Calculations on a freestanding (100) thin film (t = 1.76 nm) of NTa (space group #225) (8 atomic layers thick, [011] transport direction, T = 300 K) with RPBE on rescaled r2SCAN geometries (remark: not checked against measurements) yield a conductance per unit width in the ballistic limit of 27.0 G₀/nm, a ballistic conductance per unit cross-sectional area of 1.18 ×10¹⁵ S/m², a ballistic conductance per area normalized to the bulk value of 0.730 and a fraction of bulk conductivity at the same constant scattering time of 0.577.
Calculations on a freestanding (10-10) thin film (t = 0.78 nm) of Si2Ta (space group #180) (11-layer slab, Si-terminated on both sides, outermost Si–Si interlayer spacing 0.66 Å before relaxation, transport along [1-210] at 300 K) with PBEsol + non-self-consistent spin-orbit coupling on rescaled r2SCAN geometries (remark: not checked against measurements) yield a ballistic conductance per unit width at E − E_F = -0.2 eV of 3.69 G₀/nm, a ballistic conductance per unit width at E − E_F = -0.1 eV of 2.84 G₀/nm, a ballistic conductance per unit width at E − E_F = +0.1 eV of 2.66 G₀/nm and a ballistic conductance per unit width at E − E_F = +0.2 eV of 2.37 G₀/nm.
Calculations on a freestanding (111) thin film (t = 0.71 nm) of Au (space group #225) (slab of 3 atomic layers, ordered N adlayer (6.8 atoms/nm²) on the top surface, 300 K, transport along [1-21]) with r2SCAN meta-GGA (remark: not checked against measurements; the adsorbed layer is unstable against desorbing as molecules) yield a conductance per unit width in the ballistic limit of 5.32 G₀/nm, a ballistic conductance per unit cross-sectional area of 0.576 ×10¹⁵ S/m², a ballistic conductance per area normalized to the bulk value of 0.666, a fraction of bulk conductivity at the same constant scattering time of 0.351 and a ballistic conductance ratio G/G_clean (same crystallographic direction) of 0.642.
With PBEsol + non-self-consistent spin-orbit coupling on rescaled r2SCAN geometries, we obtain for a freestanding (001) thin film (t = 1.26 nm) of IrSi (space group #62) (16-atomic-layer slab, both surfaces Si-terminated, unrelaxed spacing of 0.89 Å to the subsurface Ir layer, T = 300 K, transport along [010]) (remark: not checked against measurements) a conductance per unit width in the ballistic limit of 10.8 G₀/nm, a ballistic conductance per unit cross-sectional area of 0.667 ×10¹⁵ S/m², a ballistic conductance per area normalized to the bulk value of 0.981 and a fraction of bulk conductivity at the same constant scattering time of 0.770.
Calculations on a freestanding (111) thin film (t = 3.07 nm) of Al3Sc (space group #221) (slab of 13 atomic layers, ordered F adlayer (3.5 atoms/nm²) on the top surface, 300 K, transport along [10-1]) with r2SCAN meta-GGA (remark: not checked against measurements) yield a conductance per unit width in the ballistic limit of 14.4 G₀/nm, a ballistic conductance per unit cross-sectional area of 0.364 ×10¹⁵ S/m², a ballistic conductance per area normalized to the bulk value of 0.637, a fraction of bulk conductivity at the same constant scattering time of 0.400 and a ballistic conductance ratio G/G_clean (same crystallographic direction) of 0.966.
Calculations on a free-standing 2.96 nm thick (111) film of Ta (space group Im-3m) (31 atomic layers, 300 K, current along [10-1]) with RPBE on rescaled r2SCAN geometries (remark: not checked against measurements; functionals differ widely on its moments) yield a conductance per unit width in the ballistic limit of 30.2 G₀/nm, a ballistic conductance per unit cross-sectional area of 0.783 ×10¹⁵ S/m², a ballistic conductance per area normalized to the bulk value of 0.465 and a fraction of bulk conductivity at the same constant scattering time of 0.240.
Calculations on a freestanding (0001) thin film (t = 2.08 nm) of Al3Pt2 (space group #164) (20-atomic-layer slab, both surfaces Al-terminated, unrelaxed spacing of 0.97 Å to the subsurface Pt layer, T = 300 K, transport along [1-100]) with RPBE on rescaled r2SCAN geometries (remark: not checked against measurements) yield a conductance per unit width in the ballistic limit of 12.3 G₀/nm, a ballistic conductance per unit cross-sectional area of 0.453 ×10¹⁵ S/m², a ballistic conductance per area normalized to the bulk value of 0.953 and a fraction of bulk conductivity at the same constant scattering time of 0.926.
Calculations on a freestanding (111) thin film (t = 1.13 nm) of Pt (space group #225) (slab of 5 atomic layers, ordered F adlayer (7.5 atoms/nm²) on the top surface, 300 K, transport along [10-1]) with RPBE on rescaled PBEsol geometries (remark: not checked against measurements) yield a conductance per unit width in the ballistic limit of 21.3 G₀/nm, a ballistic conductance per unit cross-sectional area of 1.43 ×10¹⁵ S/m², a ballistic conductance per area normalized to the bulk value of 0.711, a fraction of bulk conductivity at the same constant scattering time of 0.449 and a ballistic conductance ratio G/G_clean (same crystallographic direction) of 0.772.
With PBEsol on rescaled r2SCAN geometries, we obtain for a freestanding (111) thin film (t = 0.61 nm) of CoSi2 (space group #225) (conduction along [1-21] at 300 K, slab of 6 atomic layers cleaved to leave Si 0.77 Å above the underlying Co plane on each face, ordered array of 8.2 F adatoms per nm² on the upper face) (remark: not checked against measurements) a ballistic conductance per unit width at E − E_F = +0.1 eV of 3.99 G₀/nm.
With PBEsol on rescaled r2SCAN geometries, we obtain for a free-standing 2.27 nm thick (110) film of MoSi2 (space group I4/mmm) (10 atomic layers, 300 K, current along [1-10]) (remark: not checked against measurements) a ballistic conductance per unit width at E − E_F = -0.2 eV of 5.05 G₀/nm, a ballistic conductance per unit width at E − E_F = -0.1 eV of 5.21 G₀/nm, a ballistic conductance per unit width at E − E_F = +0.1 eV of 10.8 G₀/nm and a ballistic conductance per unit width at E − E_F = +0.2 eV of 10.3 G₀/nm.
With PBEsol + non-self-consistent spin-orbit coupling on rescaled r2SCAN geometries, we obtain for a free-standing 0.36 nm thick (101) film of Ru2Al3 (space group I4/mmm) (6 atomic layers, both faces Al-terminated and cut 0.58 Å above the next Al layer, 300 K, current along [1-1-1]) (remark: not checked against measurements; partly reconstructed from the ideal cut) a conductance per unit width in the ballistic limit of 1.65 G₀/nm, a ballistic conductance per unit cross-sectional area of 0.354 ×10¹⁵ S/m², a ballistic conductance per area normalized to the bulk value of 1.11 and a fraction of bulk conductivity at the same constant scattering time of 0.780.
With PBEsol on rescaled r2SCAN geometries, we obtain for a freestanding (111) thin film (t = 1.04 nm) of Al2Au (space group #225) (9-atomic-layer slab, both surfaces Al-terminated, unrelaxed spacing of 0.87 Å to the subsurface Au layer, T = 300 K, transport along [10-1]) (remark: not checked against measurements) a conductance per unit width in the ballistic limit of 9.51 G₀/nm, a ballistic conductance per unit cross-sectional area of 0.709 ×10¹⁵ S/m², a ballistic conductance per area normalized to the bulk value of 0.988 and a fraction of bulk conductivity at the same constant scattering time of 0.654.
With PBEsol + non-self-consistent spin-orbit coupling on rescaled r2SCAN geometries, we obtain for a freestanding (110) thin film (t = 2.29 nm) of OsSi (space group #221) (11 atomic layers thick, [001] transport direction, T = 300 K) (remark: not checked against measurements) a ballistic conductance per unit width at E − E_F = -0.2 eV of 18.4 G₀/nm, a ballistic conductance per unit width at E − E_F = -0.1 eV of 17.4 G₀/nm, a ballistic conductance per unit width at E − E_F = +0.1 eV of 13.3 G₀/nm and a ballistic conductance per unit width at E − E_F = +0.2 eV of 13.1 G₀/nm.
Calculations on a freestanding (10-10) thin film (t = 1.68 nm) of Pd2Si (space group #189) (21-atomic-layer slab, both surfaces Pd-terminated, unrelaxed spacing of 0.34 Å to the subsurface Si layer, T = 300 K, transport along [1-210]) with RPBE on rescaled r2SCAN geometries (remark: not checked against measurements) yield a conductance per unit width in the ballistic limit of 6.19 G₀/nm, a ballistic conductance per unit cross-sectional area of 0.281 ×10¹⁵ S/m², a ballistic conductance per area normalized to the bulk value of 0.783 and a fraction of bulk conductivity at the same constant scattering time of 0.569.
With PBEsol on rescaled r2SCAN geometries, we obtain for a freestanding (10-10) thin film (t = 0.72 nm) of Re (space group #194) (6 atomic planes, top and bottom Re-terminated and truncated 0.80 Å above the next plane, [0001] transport at 300 K) (remark: not checked against measurements) a ballistic conductance per unit width at E − E_F = -0.2 eV of 12.2 G₀/nm, a ballistic conductance per unit width at E − E_F = -0.1 eV of 10.9 G₀/nm, a ballistic conductance per unit width at E − E_F = +0.1 eV of 8.78 G₀/nm and a ballistic conductance per unit width at E − E_F = +0.2 eV of 8.39 G₀/nm.
Calculations on a freestanding (111) thin film (t = 3.03 nm) of AlOs (space group #221) (35 atomic planes, both outermost planes Al, [10-1] transport at 300 K) with PBEsol + non-self-consistent spin-orbit coupling on rescaled r2SCAN geometries (remark: not checked against measurements) yield a conductance per unit width in the ballistic limit of 31.0 G₀/nm, a ballistic conductance per unit cross-sectional area of 0.795 ×10¹⁵ S/m², a ballistic conductance per area normalized to the bulk value of 0.636 and a fraction of bulk conductivity at the same constant scattering time of 0.368.
With PBEsol on rescaled r2SCAN geometries, we obtain for a freestanding (001) thin film (t = 1.14 nm) of PTa (space group #109) (8 atomic layers thick, inequivalent surfaces, Ta-terminated top covered by an ordered fluorine overlayer at 9 atoms nm⁻², T = 300 K, current ∥ the less conductive in-plane ⟨100⟩ axis) (remark: not checked against measurements) a conductance per unit width in the ballistic limit of 3.62 G₀/nm, a ballistic conductance per unit cross-sectional area of 0.247 ×10¹⁵ S/m², a ballistic conductance per area normalized to the bulk value of 4.86 and a fraction of bulk conductivity at the same constant scattering time of 3.15.
Calculations on a freestanding (111) thin film (t = 0.87 nm) of Si2Ti (space group #70) (shortest axis a, longest axis c, slab of 14 atomic planes terminated by Si on both sides, cut 0.28 Å above the next Si plane, top face carrying an ordered Cl layer at 4.4 atoms nm⁻², at 300 K with current in the [1-10] direction) with RPBE on rescaled r2SCAN geometries (remark: not checked against measurements) yield a ballistic conductance per unit width at E − E_F = -0.2 eV of 5.61 G₀/nm, a ballistic conductance per unit width at E − E_F = -0.1 eV of 4.06 G₀/nm, a ballistic conductance per unit width at E − E_F = +0.1 eV of 4.37 G₀/nm and a ballistic conductance per unit width at E − E_F = +0.2 eV of 3.98 G₀/nm.
With RPBE on rescaled PBEsol geometries, we obtain for a freestanding (10-10) thin film (t = 2.98 nm) of Co (space group #194) (28 atomic planes, top and bottom Co-terminated and truncated 0.71 Å above the next plane, [0001] transport at 300 K) (remark: not checked against measurements; a lower magnetic state may have been missed) a conductance per unit width in the ballistic limit of 41.4 G₀/nm, a ballistic conductance per unit cross-sectional area of 1.05 ×10¹⁵ S/m², a ballistic conductance per area normalized to the bulk value of 0.787, a fraction of bulk conductivity at the same constant scattering time of 0.681 and a majority-spin fraction of the ballistic conductance of 33 %.
With RPBE on rescaled r2SCAN geometries, we obtain for a freestanding (11-20) thin film (t = 0.65 nm) of MoP (space group #187) (slab of 4 atomic layers, ordered F adlayer (5.6 atoms/nm²) on the top surface, 300 K, transport along [0001]) (remark: not checked against measurements; very sensitive to the Fermi level) a conductance per unit width in the ballistic limit of 5.91 G₀/nm, a ballistic conductance per unit cross-sectional area of 0.703 ×10¹⁵ S/m², a ballistic conductance per area normalized to the bulk value of 0.954, a fraction of bulk conductivity at the same constant scattering time of 0.600 and a ballistic conductance ratio G/G_clean (same crystallographic direction) of 1.09.
Calculations on a free-standing 1.19 nm thick (111) film of Ag (space group Fm-3m) (5 atomic layers, with 6.9 H atoms/nm² adsorbed in an ordered layer on the top face, 300 K, current along [10-1]) with RPBE on rescaled r2SCAN geometries (remark: not checked against measurements) yield a ballistic conductance per unit width at E − E_F = -0.2 eV of 8.94 G₀/nm, a ballistic conductance per unit width at E − E_F = -0.1 eV of 8.57 G₀/nm, a ballistic conductance per unit width at E − E_F = +0.1 eV of 8.68 G₀/nm and a ballistic conductance per unit width at E − E_F = +0.2 eV of 8.81 G₀/nm.
Calculations on a freestanding (112) thin film (t = 1.83 nm) of Pt2Si (space group #139) (9 atomic layers thick, [1-10] transport direction, T = 300 K) with PBEsol + non-self-consistent spin-orbit coupling on rescaled r2SCAN geometries (remark: not checked against measurements) yield a ballistic conductance per unit width at E − E_F = -0.2 eV of 7.17 G₀/nm, a ballistic conductance per unit width at E − E_F = -0.1 eV of 7.47 G₀/nm, a ballistic conductance per unit width at E − E_F = +0.1 eV of 7.77 G₀/nm and a ballistic conductance per unit width at E − E_F = +0.2 eV of 8.15 G₀/nm.
With DFT (PBEsol), we obtain for a freestanding (100) thin film (t = 2.94 nm) of Ni (space group #225) (17 atomic layers thick, [001] transport direction, T = 300 K) (remark: not checked against measurements) a conductance per unit width in the ballistic limit of 62.7 G₀/nm, a ballistic conductance per unit cross-sectional area of 1.65 ×10¹⁵ S/m², a ballistic conductance per area normalized to the bulk value of 0.851, a fraction of bulk conductivity at the same constant scattering time of 0.805 and a majority-spin fraction of the ballistic conductance of 30 %.
Calculations on a freestanding (101) thin film (t = 0.75 nm) of NW2 (space group #141) (12 atomic planes, top and bottom surfaces W-terminated, each truncated 0.94 Å outside the adjacent N/W plane, at 300 K with current in the [010] direction) with r2SCAN meta-GGA (remark: not checked against measurements; magnetic here, unlike the bulk, perhaps spuriously; functionals differ widely on its moments; another spin state competes) yield a conductance per unit width in the ballistic limit of 5.15 G₀/nm, a ballistic conductance per unit cross-sectional area of 0.529 ×10¹⁵ S/m², a ballistic conductance per area normalized to the bulk value of 0.602, a fraction of bulk conductivity at the same constant scattering time of 0.407 and a majority-spin fraction of the ballistic conductance of 47 %.